Simulation summary

When tetragonal TiCoNi₆ (#123) is calculated with DFT (PBEsol), the lattice constant a is 4.968 Å, the cell length c is 3.514 Å, the mass per unit volume is 8.787 g/cm3, the average nearest-neighbor distance is 2.454 Å and the mean interatomic distance between titanium and its 12 nearest neighbouring atoms is 2.502 Å.